the reactant complex of the gas-phase protolysis HfF4 + (CH3)3CNH2 → Hf((CH3)3CNH)F3 + HF, singlet by ωB97X-D3(BJ) -> distance between the Hf and F atoms whose bond is broken in the reaction 1.93 Å, Mayer bond order of the Hf–F bond broken in the reaction 0.91, distance between the H and N atoms whose bond is broken in the reaction 1.02 Å, Mayer bond order of the H–N bond broken in the reaction 0.95, d(Hf–N) for the bond formed by the reaction 2.41 Å, Mayer bond order (MBO) of the Hf–N bond created during the reaction 0.35
ferroelectric orthorhombic hafnium oxide, nitrogen–nitrogen complex (N_O–N_O), charge +3, spin 1/2, on the O site with 3 Hf at a mean 2.10 Å and the O site with 4 Hf at a mean 2.18 Å, about C1 symmetry, nucleus: O with 3 Hf at 1.96 to 2.12 Å, 3.06 Å from the atom with the most spin by PBEsol on HSE06 geometries (remark: the electron may be partly the host's own; the sign means little, as η is near 1) -> ¹⁷O nuclear quadrupole coupling e²Qq/h -1.15 MHz
a-In-Ga-O (cation ratio In:Ga = 1:2), In atom (bonded to 6 O at 2.06 to 2.63 Å), pristine, quenched model 6 by HSE06 on r2SCAN geometries (remark: such values missed their lab check, which had only other elements; a learned potential made the glass) -> ¹¹⁵In quadrupolar coupling constant C_Q -261 MHz
α-aluminum fluoride, selenium-for-fluorine substitution (Se_F) by DD-RSH-CAM (remark: an unsure finite-size correction; the carriers may be the host's own; a charge may not be stable; the host's gap may be too wide; this method missed its lab check) -> charge-state transition level (5+/4+) referenced to the VBM 3.79 eV, charge-state transition level (5+/4+) under the CBM 11.73 eV